Computed values

With rev-vdW-DF2, we obtain for the decomposition of surface-bound MoCl$_4$ to surface-bound MoCl$_3$ and Cl on Mo(321) with 5.4 coadsorbed Al atoms per nm² (1.11 nm² cell) a Mo-Cl distance in the transition state (breaking bond) of 2.87 Å, a magnitude of the transition state's imaginary frequency (rigid slab) of 88 cm-1, a net Bader charge on the adsorbate in the transition state of -2.23 e and a zero-point correction to the forward barrier of -0.03 eV.